According to GGA-PBEsol, C14H18Br2At2N2 (#2) (uniaxial [100] strain of -1.5%) (remark: doubtful: the cell isn't fully relaxed) has a volume of 13 Å³ per atom. According to HSE06 hybrid DFT, Zn2In2N2SO (#6) (remark: doubtful: it includes the strain energy of another functional's geometry) has a formation energy of -0.5 eV per atom. According to r2SCAN+D3(BJ)-ATM, KLaHfTiO6 (#216) has a volume of 13 Å³ per atom. According to optPBE-vdW, Hf2Nb2B3 (#12) (biaxially strained by +2% in the (001) plane) has a density of states within about 0.2 eV of the Fermi level of 0.469 states/eV per atom. According to HSE06 hybrid DFT, NaHgF3 (#161) has a computed smallest direct gap of 3.310 eV. At the HSE06 hybrid DFT level, Ta2WFe (#123) (magnetic moments reversed on every other (110) plane) shows a net magnetic moment of 0.1 μB per atom. At the r2SCAN meta-GGA level, Cu2InSn (Pmc21) shows a formation energy of 0.1 eV per atom. According to WC, MgGa2Se2S2 (C2) has a mean electron effective mass of 0.17 electron masses.